Calculated properties

When an O atom (bonded to 3 Ga at 1.88 to 1.93 Å) in non-crystalline In-Ga oxide of metal composition In:Ga = 1:5 (sample 5, generated by quenching, no defect introduced) is calculated with r²SCAN (remark: such values missed their lab check; a learned potential made the glass), the C_Q(¹⁷O) is 6.78 MHz and the EFG tensor asymmetry is 0.14.
We ran HSE06 on r²SCAN geometries on an O atom (bonded to 2 Ga and 2 Zn at 1.83 to 2.41 Å) in amorphous InGaZnO_x (In/Ga/Zn molar ratio 4/1/1) (sample 5, generated by quenching, no defect introduced) (remark: such values missed their lab check; a learned potential made the glass) and found that its C_Q(¹⁷O) is -4.18 MHz.
When an O atom (bonded to 2 Ga; 3.99 Å from the defect) at an O vacancy with one H 3.9 Å away (charge -1; as H on metal; the missing O was bonded to 2 Ga and 2 Zn; the metals nearest to the vacant site are Ga at 1.4 Å, Ga at 1.7 Å, Ga at 2.1 Å, Ga at 3.0 Å and Ga at 3.6 Å) in non-crystalline Ga-Zn oxide of metal composition Ga:Zn = 5:1 is calculated with r²SCAN (remark: such values missed their lab check; a learned potential made the glass; metals trap two of the electrons), the C_Q(¹⁷O) is 5.85 MHz and the EFG tensor asymmetry is 0.60.
We ran LAK on r²SCAN geometries on an O atom (bonded to 3 In; 3.90 Å from the defect) at an O vacancy (charge +2; the missing O was bonded to 2 In and 1 Ga; nearest metals Ga at 2.0 Å, In at 2.2 Å, In at 2.6 Å, In at 3.0 Å and Ga at 3.4 Å) in amorphous In-Ga oxide (In:Ga = 2:1) (remark: such values missed their lab check; a learned potential made the glass) and found that its C_Q(¹⁷O) is 3.92 MHz.
When an O atom (bonded to 4 In; 2.68 Å from the defect) at an O vacancy holding one H (charge +1; as H on metal; the missing O was bonded to 4 In; nearest metals In at 2.1 Å, In at 2.2 Å, In at 2.2 Å, In at 2.4 Å and In at 3.8 Å) in non-crystalline In-Zn oxide of metal composition In:Zn = 5:1 is calculated with LAK on r²SCAN geometries (remark: such values missed their lab check; a learned potential made the glass; includes a lasting rearrangement of the glass), the C_Q(¹⁷O) is 2.54 MHz.
When an O atom (bonded to 4 Zn; 3.46 Å from the defect) at an O vacancy (charge 0; the missing O was bonded to 2 In and 2 Zn; nearest metals In at 1.7 Å, Zn at 2.1 Å, Zn at 2.4 Å, In at 2.6 Å and Zn at 3.2 Å) in non-crystalline In-Zn oxide of metal composition In:Zn = 1:2 is calculated with LAK on r²SCAN geometries (remark: such values missed their lab check; a learned potential made the glass; it may ionize in a larger cell), the C_Q(¹⁷O) is -3.12 MHz.
We ran HSE06 on r²SCAN geometries on an O atom (bonded to 1 In and 2 Zn; 1.49 Å from the defect) at an O vacancy holding two H (charge +2; as one H on metal and a hydroxyl; the missing O was bonded to 2 In and 2 Zn; nearest metals Zn at 1.9 Å, Zn at 1.9 Å, In at 2.6 Å, In at 2.9 Å and Zn at 3.3 Å) in amorphous In-Zn oxide (In:Zn = 1:5) (remark: such values missed their lab check; a learned potential made the glass) and found that its C_Q(¹⁷O) is 1.95 MHz.
We ran LAK on r²SCAN geometries on an O atom (bonded to 3 In and 1 Zn; 3.63 Å from the defect) at interstitial H (charge +1; as a hydroxyl; nearest metals Ga at 2.5 Å, In at 2.5 Å, Ga at 2.8 Å, Zn at 2.9 Å and In at 2.9 Å) in amorphous InGaZnO_x (In/Ga/Zn molar ratio 2/1/3) (remark: such values missed their lab check; a learned potential made the glass) and found that its C_Q(¹⁷O) is 3.83 MHz.